First-principles data

Compound, Symmetry, Functional, Atomic volume [Å^3/atom]
WCr₃, #225, r2SCAN, 12.6
Co2Cu2Al, R-3m, EAM (force field), 12.3